{"formula": "wurtzite GaN containing 8.33 at.% boron relative to total cations", "case": "(0001) film at -3% biaxial strain, one quasi-random Ga44B4N48 cell, single domain", "xc": "r2SCAN", "remark": "not checked against measurements", "piezoelectric tensor component e31 [C/m2]": -0.69, "piezoelectric tensor component e15 [C/m2]": -0.43, "e31,f [C/m2]": -0.67}
{"formula": "reaction TiF4(g) + 3/2 Si2Cl6(g) + 9/2 H2(g) → TiSi2(s) + SiF4(g) + 9 HCl(g)", "xc": "RPBE//rev-vdW-DF2", "remark": "this method missed its lab check, putting depositions too far uphill", "ZPE-uncorrected reaction energy (electronic energies only) [eV]": 5.51, "ΔG_rxn (200 °C, each gas at 1 bar) [eV]": 3.48, "ΔG_rxn (300 °C, each gas at 1 bar) [eV]": 3.07, "ΔG_rxn (400 °C, each gas at 1 bar) [eV]": 2.65}
{"formula": "InGaZnO4", "sg": "#10", "case": "S_O, with its cations ordered, on the O site with 2 Ga + 2 Zn neighbours at a mean 2.03 Å, net spin 1 μB at charge +1 and 0 μB at charge 0, in a metastable form at charge 0", "xc": "HSE06", "remark": "one charge is never the lowest (negative U)", "generalised configuration coordinate offset ΔQ between the +1 and 0 charge states [amu^½ Å]": 2.21, "maximum displacement of any atom between the q = +1 and q = 0 geometries [Å]": 0.16}
{"formula": "amorphous Si3N4 substrate covered with NH2 at 4.3 per nm² and NH at 4.3 per nm²", "case": "etch step (*N)2SiF2 + HF(g) + H2O(g) → (*N)SiF3 + *NH + H2O(g) (HF breaking the Si-N back bond, with H2O as the proton's relay; once the site has reacted with 1 HF), at the Si that starts bonded to F at 1.59, F at 1.61, N at 1.73 and N at 1.75 Å, whose 1.73 Å bond breaks, 1.16 nm² cell", "xc": "HSE06-D3(BJ)//r²SCAN+rVV10", "remark": "not checked against measurements; its edge-sharing tetrahedra may be unusually reactive; one patch of a glass that a learned potential made; one site of one small amorphous model; the surface is metastable, as it has a lower form", "relative energy of the separated products (separated reactants = 0) [eV]": -0.10, "reaction energy ΔEr (free reactants to adsorbed products, desorption excluded) [eV]": -0.63}
{"formula": "gas-phase ion-pair formation e⁻ + Hacac → CH3C(OH)CHCO⁺ + CH3⁻ + e⁻", "case": "parent molecule: acetylacetone (enol)", "xc": "r²SCAN-D4//ωB97X-D3(BJ)", "remark": "not checked against measurements", "thermochemical threshold at 0 K [eV]": 9.98}
{"formula": "MgCp2 adsorbed on Ge(100)-(2×1), with one Cl on each dimer atom", "case": "coverage 0.78 per nm², intact", "xc": "r²SCAN+rVV10", "remark": "at best metastable, as a reacted form is lower in r2SCAN+rVV10", "energy cost of deforming the surface to its adsorbed geometry [eV]": 0.00, "molecular deformation energy on adsorption [eV]": 0.00, "adsorbate-slab interaction energy, excluding deformation energies [eV]": -0.50, "Ec^nl contribution to E_ads [eV]": -0.35}
{"formula": "one Hf atom on free-standing monolayer 1T-PtS2 with two S vacancies, one in each face and as close as they can be", "case": "where it lands, in a periodic sheet of 46 atoms", "xc": "HSE06+rVV10 on r²SCAN+rVV10 geometries", "highest occupied eigenvalue aligned to the electrostatic vacuum potential on the atom's side [eV]": -6.01, "energy of the lowest unoccupied state referenced to the atom-side vacuum level [eV]": -5.10}
{"formula": "gas-phase reaction GaCpCl2 → GaCl2 + Cp", "xc": "ωB97M-V//PBE0-D3(BJ)", "remark": "not checked against measurements", "bond-breaking enthalpy at 298 K [kJ mol⁻¹]": 254.0, "reaction Gibbs free energy at 298 K and 1 bar [kJ mol⁻¹]": 197, "reaction Gibbs free energy at 500 K and 1 bar [kJ mol⁻¹]": 158, "reaction Gibbs free energy at 700 K and 1 bar [kJ mol⁻¹]": 119}
{"formula": "B at the (11-21)[1-100] symmetric tilt grain boundary in hcp Ru", "case": "one solute atom per 0.84 nm²", "xc": "r2SCAN", "remark": "this method missed its lab check", "solute trapping energy at the most stable trap site relative to an interstitial site in bulk Ru, negative if trapped [eV]": -0.35}
{"formula": "V_O defect in the interface region of a-SiO2 on a-InGaZnO4", "case": "3.3 Å into the amorphous InGaZnO4 from interface 1, total charge +1, reaction: H in the O vacancy → the vacancy + H on a nearby anion", "xc": "HISS + transition-state theory with a kT/h prefactor", "remark": "one path at one site in one model; not checked against measurements", "log10 k_−1 (k_−1 in s⁻¹, reverse step, ZPE-corrected) at 125 °C": -3.9, "log10 k_−1 (k_−1 in s⁻¹, reverse step, ZPE-corrected) at 400 °C": 3.2}
{"formula": "lone Mo adatom on stepped Pt(111) at the B step (triangular microfacet)", "xc": "transition-state theory on r²SCAN+rVV10 with PBEsol's prefactor", "remark": "this method missed its lab check on barriers; the adatom is metastable, as it's lower once it enters or rearranges the surface; the slab's magnetism may be an artefact; the prefactor is assumed, and may be tenfold off", "push-out rate per path for descending the step at 25 °C [s⁻¹]": 6.6e+09, "push-out rate per path for descending the step at 100 °C [s⁻¹]": 2.5e+10, "push-out rate per path for descending the step at 250 °C [s⁻¹]": 1.2e+11}
{"formula": "F⁻ formation from gaseous SF3Br by electron-induced ion-pair dissociation, leaving SF2Br⁺", "xc": "B2GP-PLYP-D3(BJ)//ωB97X-D3(BJ)", "remark": "not checked against measurements", "thermochemical threshold at 0 K [eV]": 8.29}
{"formula": "(2×1) Si(100) with one hydrogen atom chemisorbed on each atom of the surface dimers", "case": "etch step (*O)2(*SiH)SiH + F2(g) → (*O)(*SiH)SiHF + *OF (F2 breaking the Si-O back bond; O inserted in two of its back bonds), 1.18 nm² cell", "xc": "r²SCAN+rVV10", "change in outward dipole moment per cell after the reaction step and removal of any gaseous product, relative to the surface before the step [e Å]": -0.14}
{"formula": "aqueous Ti-O scission with F⁻ as the etching species (Ti(OH)3-OTi(OH)3 cluster for TiO2)", "case": "3 further explicit waters, etchant at 1 mol/L, a path on which the metal first binds the new group", "xc": "PBE0-D3(BJ)/SMD//B3LYP-D4", "remark": "this method missed its lab check; the metal has fewer neighbors than in many solids, so may react far more easily than its film; the metal may hold too few waters; ωB97M-V's barriers on metals are below measured ones; forms with a further bridge, which can be much lower, were left out", "Gibbs free energy of activation ΔG‡ at 25 °C for the greatest climb from the reactants or any previously reached minimum [kJ mol⁻¹]": 41.4, "log10 of the Eyring rate constant per bond (s⁻¹) at 25 °C and 1 M etchant": 5.5}
{"formula": "a-In-Ga-O (cation ratio In:Ga = 1:2)", "case": "Ga atom (bonded to 6 O; 2.51 Å from the defect) at interstitial H (charge +1; as a hydroxyl; nearest metals Ga at 2.5 Å, Ga at 2.5 Å, Ga at 2.7 Å, Ga at 3.3 Å and Ga at 3.5 Å)", "xc": "HSE06 on r²SCAN geometries", "remark": "such values missed their lab check; a learned potential made the glass", "NQCC C_Q for Ga-71 [MHz]": 8.2}
{"formula": "first transition state in the aqueous cleavage of the Si-N bond of Si(NH2)2-NH in the ring Si(NH2)2NH(SiH2NH) (a cluster model of silicon nitride) by acid hydrolysis with H3O⁺", "case": "3 further explicit waters, etchant at 1 mol/L, associative path; at this point: Si-O forms", "xc": "B3LYP-D4/C-PCM", "length of the Si–N bond to the leaving group [Å]": 1.745, "magnitude of the unstable-mode frequency [cm-1]": 77, "Si-O distance (forming bond) [Å]": 2.495, "angle between the forming bond and the leaving-group bond [°]": 83}